Crystal & Symmetry & Theory & Swelling on filling with Mg [%] & Mean voltage on filling with Mg [V] & Mean binding energy of Mg in the voids [eV] & Energy above rivals once filled with Mg [meV per atom] & Capacity on filling it with Mg [mAh/g] & Mg atoms taken up per formula unit \\
\hline
CrTi₃Se₆S₂ & P-3m1, no. 164 & r2SCAN+rVV10 & 13.0 & 0.96 & 1.91 & 113 & 137 & 2 \\